First-principles data

## Zn5S4Te (space group I-4, no. 82), (100) surface, 13.0 Å film
HSE06 results
specific surface energy: 0.87 J m-2

## Pd2AuCu3 (space group P4/mmm, no. 123), (110) surface, 4.3 Å film
SOGGA results
remark: doubtful: it includes the strain energy of another functional's geometry
specific surface energy: 1.71 J m-2

## Ti5WGe2Si2 (space group Cmmm, no. 65), (100) surface, 7.1 Å film
HSEsol results
remark: doubtful: it includes the strain energy of another functional's geometry
specific surface energy: 2.16 J m-2

## SrHN (space group Cmcm, no. 63), (100) surface, 12.9 Å film
MACE-MPA-0 (machine-learned potential) results
specific surface energy: 0.19 J m-2